DFT results

We ran PET-MAD-S 1.6 (machine-learned potential) on NaPbLaBr₆ (P3) and found that its energy of formation is -1.91 eV/atom.
When Ge₃Si₂C (P3m1) is calculated with DFT (PBEsol), the density of states within about 0.4 eV of the Fermi level is 0.161 states/eV per atom.